DFT results

When a Zn atom (neighbours O at 1.90, 1.91 and 1.93 Å; nearest metal Zn at 2.97 Å; 2.21 Å from the defect) at an O vacancy (charge +2; the missing O was bonded to 3 In and 1 Zn; nearest metals In at 2.2 Å, Zn at 2.2 Å, In at 2.5 Å, In at 2.5 Å and Zn at 3.2 Å) in amorphous In-Zn oxide (In:Zn = 1:2) is calculated with LAK ΔSCF on r2SCAN geometries (remark: not checked against measurements; a learned potential made the glass; includes a lasting rearrangement of the glass; without the cell's charged background, about 0.2 eV higher per unit of positive charge), the core-level Zn 2p binding-energy shift (relative to its element's mean in the defect-free film) is 0.70 eV.
When 2 F at a regular As–As bond near the interface of Al2O3 on GaAs(001) with an As-terminated surface (1.0 Å deep in GaAs, interface 1, top As-terminated GaAs(001)/Al2O3 interface) is calculated with HISS (remark: one site in one model; the passivant doesn't stay bonded at the defect; the defect moves or rebonds away from this site; not checked against measurements), the passivation reaction energy (negative if exothermic) exchanging atoms with F2 molecules (Fermi level at mid-gap of GaAs) is -10.12 eV and the passivation reaction energy (negative if exothermic) from 2 HF, releasing H2 (Fermi level at mid-gap of GaAs) is -4.04 eV.
We ran RPBE//r2SCAN+rVV10 on the etch step (*O)SiF3 + CH3F(g) → *OCH3 + SiF4(g) (CH3F breaking the last Si-O back bond; once the site has reacted with 1 HF) on SiO2(0001) (α-quartz, 9.7 geminal SiOH/nm²) (simulation cell of 1.44 nm²) (remark: not checked against measurements; other bonds change too) and found that its reaction energy (from the separated reactants to the separated products) is -0.05 eV and its reaction energy (from the separated reactants to the adsorbed products, before desorption) is 0.04 eV.
When an Al–Ti defect pair (AlSi–TiSi) in beta-trisilicon tetranitride (charge 0, spin 1/2, about C1 symmetry, nucleus: N with 2 Si at 1.77 Å and 1 Al at 1.90 Å, with the most spin) is calculated with r2SCAN on HSE06 geometries (remark: in a test radical the isotropic part was over 25% off the all-electron value), the isotropic ¹⁴N hyperfine coupling a is 38.7 MHz and the axial ¹⁴N hyperfine coupling b (A∥ = a + 2b) is 30.3 MHz.
When an O atom (bonded to 3 Ga at 1.85 to 2.09 Å) in amorphous Ga2O3 (defect-free, quenched sample 6) is calculated with HSE06 on r2SCAN geometries (remark: such values missed their lab check; a learned potential made the glass), the quadrupole coupling C_Q of ¹⁷O is 6.13 MHz.
We ran DD-RSH-CAM on interstitial C in galena (PbS) in Fm-3m (remark: a lower state may be missing; a charge may not be stable; a further charge may be stable; this method missed its lab check) and found that its highest stable charge is 4 e and its lowest stable charge is -2 e.
We ran HSE06 on H_O (one H on an O site) in amorphous SnO2 (average over sites) (remark: a learned potential made the glass; not checked against measurements; in r2SCAN it would probably ionise first at some sites) and found that its lowest single-hop barrier (charge +1, from H on metal to a hydroxyl) is 0.85 eV and its lowest single-hop barrier (charge +1, H moves among the metals) is 1.58 eV.
We ran DD-PBE0 on HSE06 geometries on Ba on Hf's site next to W on Hf's site in monoclinic HfO2 in P21/c (charge -2, spin 1, about C1 symmetry, nucleus: Ba with 8 O at 2.35 to 3.34 Å, part of the defect, 3.38 Å from the atom with the most spin) and found that its quadrupole coupling eQVzz/h of ¹³⁷Ba is 119 MHz and its net spin on the atom (in its Voronoi cell) is 0.001 electrons.